## amorphous InGaZnO4, Zn atom (neighbours O at 1.98, 1.98, 2.02 and 2.05 Å; nearest metal Ga at 2.98 Å; 2.67 Å from the defect) at an O vacancy (charge +2; the missing O was bonded to 1 In, 1 Ga and 1 Zn; nearest metals Ga at 2.3 Å, In at 2.5 Å, Zn at 2.7 Å, Ga at 2.7 Å and Ga at 3.2 Å)
HSE06 ΔSCF on r²SCAN geometries results
remark: not checked against measurements; a learned potential made the glass; without the cell's charged background, about 0.2 eV higher per unit of positive charge
core-level Zn 2p binding-energy shift (relative to its element's mean in the defect-free film): 0.65 eV

## W(110) with its terrace covered by 8.0 F per nm², etch step *WF3 + *F → WF4(g) (the W is an adatom, and takes F from the terrace), surface area of 1.13 nm² per cell
r²SCAN+rVV10 results
remark: a structure isn't fully relaxed
zero-point correction to the reaction energy (to the separated products): -0.02 eV

## free pair of neutral titanium and technetium atoms, projectile: Tc, target: Ti at rest, energy: lab frame, scattering: classical, potential: repulsive part, state: lowest found
scalar-relativistic r²SCAN results
remark: not checked against measurements
nuclear stopping cross section (at 305 eV): 477 eV Å²
nuclear stopping cross section (at 914 eV): 943 eV Å²
nuclear stopping cross section (at 3045 eV): 1790 eV Å²
nuclear stopping cross section (at 9136 eV): 2720 eV Å²

## MgO [Fm-3m]
PBEsol results
on-site force constant of O (in any direction): 11.9 eV/Å²